At the PBEsol level, trigonal In2GeSTe2 (space group P3m1, trigonal) shows a density of states within about 0.2 eV of the Fermi level of 0.444 states/eV per atom, a shear modulus (Hill average) of 15.81 GPa, a Young's modulus (Hill average) of 42.89 GPa, an elastic constant C11 of 79.05 GPa, an elastic constant C12 of 37.03 GPa and an elastic constant C13 of 41.16 GPa.
At the LDA level, monoclinic TiCr5 (space group C2/m, monoclinic) shows a density of states within about 0.2 eV of the Fermi level of 0.673 states/eV per atom.
According to LDA (VWN), tetragonal Pd3Au (space group I4/mmm, tetragonal) has a density of states within about 0.2 eV of the Fermi level of 1.661 states/eV per atom and a mean Fermi velocity of 2.358 10⁵ m/s.
According to r2SCAN+D3(BJ), rhombohedral CdZn4O2Te3 (space group R3m, rhombohedral) has a density of states within about 0.2 eV of the Fermi level of 0.099 states/eV per atom.